Computed values

1. C3NH5Br, sheet: HSE06 hybrid DFT lowest optical phonon at the zone centre (negative if imaginary) 20.14 cm⁻¹
2. tetragonal MgAg2SiSe4 [I-42m]: PET-OMat-S (machine-learned potential) bulk modulus 48 GPa